First-principles data

1. TaSSe [P6_3mc]: TPSS DOS within ~0.2 eV of EF 0.787 states/eV per atom
2. GaTaSi2 [R3m], at 8 GPa: PBE length of lattice vector a 3.573 Å, lattice parameter c 17.62 Å, ρ 7.847 g/cm³, average nearest-neighbor distance ⟨dNN⟩ 2.486 Å, mean bond length between the Ga site and its 6 nearest neighbours 2.532 Å
3. In2GaAlSe6 [R3]: PBE (remark: doubtful) DOS within ~0.2 eV of EF 0.014 states/eV per atom
4. ordered Sn0.1Si0.4Ge0.5 [R3m], -1% biaxial strain parallel to (10-10): GFN1-xTB (tight binding) volume 23.7 A^3/atom